r2SCAN meta-GGA gives GeSi3 (space group Pna2_1, orthorhombic) a calculated energy band gap of 0.6 eV.

Boltzmann equation in r2SCAN+rVV10, with B's mass set to 69.7 predicts that cristobalite-like BPO4 (temperature: 300, mass of: B, mass: 69.7) has an average lattice thermal conductivity at 300 K (BTE, r2SCAN) with the atomic mass of one element changed of 48.77 W/(m·K), a r2SCAN Boltzmann-transport lattice thermal conductivity κ_l along the best-conducting direction at 300 K after mass substitution on one element of 52.41 W/(m·K), a lowest directional κ_L at 300 K (r2SCAN, phonon BTE, mass of one element altered) of 41.50 W/(m·K), a r2SCAN-BTE phonon thermal conductivity anisotropy factor (highest/lowest direction) at 300 K after changing the atomic mass of one element of 1.26, an orientationally averaged lattice thermal conductivity κ_l at 300 K with monoisotopic elements and mass substitution on one species (Peierls–Boltzmann equation, r2SCAN) of 52.27 W/(m·K) and a mean relative phonon linewidth at 300 K (BTE, r2SCAN, one element's mass changed) of 0.79 %.

r2SCAN meta-GGA gives Al3ScN4 (space group Amm2, orthorhombic) (remark: without LO-TO splitting) a top zone-centre optical mode of 741 cm-1.

r2SCAN meta-GGA predicts that ScTlSe2(0001) (space group P6_3/mmc, hexagonal) has a valence band maximum below the vacuum level of 4.0 eV.

r2SCAN, intrinsic part, bands filled at 300 K predicts that BiInAuPt (space group Pmm2, orthorhombic) has a SHC for spin along the spin-current direction (r2SCAN) of 414 ħ/e S/cm and a spin Hall conductivity σ_SH from the r2SCAN meta-GGA of 9 ħ/e S/cm.

r2SCAN+U gives Ni2Sr3O5 (space group Immm, orthorhombic) a mean atomic volume of 14 Å^3/atom.

r2SCAN, with independent particles predicts that Sc2GeSe (space group R-3m, rhombohedral) has a k_film(365 nm) of 1.91 and a Re(ñ) of the film at 365 nm of 2.54.

r2SCAN+rVV10 predicts that PtSeS (space group F-43m, cubic) has a calculated energy band gap of 1.2 eV.